Calculated properties

With BEEF-vdW, we obtain for cubic Ge2Pt in Fm-3m a bulk modulus B of 101 GPa.

With PBEsol, we obtain for ScWF6 in Fm-3m a bulk modulus B of 104 GPa.

With PET-OMAD-S (machine-learned potential), we obtain for Pt4Pd in R-3m a bulk modulus B of 254 GPa.

With PET-OMat-S (machine-learned potential), we obtain for rhombohedral Al2O6Zn3 in R3m a bulk modulus B of 162 GPa.

With PBEsol, we obtain for orthorhombic Ba2O3Zn in Cmc21 a bulk modulus B of 65 GPa.

With PET-OMAD-S (machine-learned potential), we obtain for Zr4Al5B3 in P-6m2 a bulk modulus B of 131 GPa.

Calculations on orthorhombic NiPdV8 in Cmmm with PET-OMat-S (machine-learned potential) yield a bulk modulus B of 178 GPa.

Calculations on BaMgAg2In in I-4m2 with HSE06 yield a bulk modulus B of 40 GPa.

With PBEsol, we obtain for orthorhombic Ag2AlBa2 in Immm a bulk modulus B of 35 GPa.

With SevenNet-0 (machine-learned potential), we obtain for tetragonal P2ScTa in P4/mmm a bulk modulus B of 148 GPa.

Calculations on rhombohedral Li3S3SbTe in R3m with PBEsol yield a bulk modulus B of 8 GPa.

With PET-OMat-S (machine-learned potential), we obtain for MgZn2CdTe4 in Pm a bulk modulus B of 37 GPa.

Calculations on triclinic Br4H2IIn in P1 with MACE-MPA-0+D3(BJ) (machine-learned potential) yield a bulk modulus B of 8 GPa.

With PET-MAD-S 1.6 (machine-learned potential), we obtain for tetragonal Ca4ClSbTe2 in I4/mmm a bulk modulus B of 35 GPa.

Calculations on In4GaAlP2As4 in P1 with MACE-MPA-0 (machine-learned potential) yield a bulk modulus B of 60 GPa.

Calculations on Ti3CuAl2 in P4/mmm with PBEsol yield a bulk modulus B of 127 GPa.

With MACE-MPA-0 (machine-learned potential), we obtain for cubic InPd2 in Fd-3m a bulk modulus B of 104 GPa.

With PET-OMAD-S (machine-learned potential), we obtain for monoclinic Ba2Mg2P4Sr in C2/m a bulk modulus B of 45 GPa.

Calculations on cubic At4CsFr3 in Im-3m with PBEsol yield a bulk modulus B of 12 GPa.

Calculations on tetragonal RhW4 in I4/m with SevenNet-l3i5 (machine-learned potential) yield a bulk modulus B of 276 GPa.

With PBEsol, we obtain for monoclinic AlCsSe2 in C2/c a bulk modulus B of 14 GPa.

With PET-OMat-S (machine-learned potential), we obtain for ScCuNiSn in F-43m a bulk modulus B of 115 GPa.

With PBEsol, we obtain for rhombohedral Ge2IrSr in R-3m a bulk modulus B of 85 GPa.

Calculations on rhombohedral AgBC4N3P in R3m with PBEsol yield a bulk modulus B of 42 GPa.